Computed values

a-InGaZnO<sub>4</sub> (cooling rate 270 K/ps), O atom (neighbours Ga at 1.88 Å (which has 4 O), Zn at 2.02 Å (4 O), Zn at 2.07 Å (4 O), In at 2.35 Å (5 O); 2.53 Å from the defect) at interstitial H (charge -1; as H on metal; nearest metals Zn at 1.6 Å, In at 1.8 Å, Ga at 2.5 Å, Zn at 3.0 Å and In at 3.2 Å); LAK ΔSCF on r2SCAN geometries (remark: not checked against measurements; a learned potential made the glass; usually not the lowest form at this charge; without the cell's charged background, about 0.2 eV higher per unit of positive charge); core-level O 1s binding-energy shift (relative to its element's mean in the defect-free film) 0.23 eV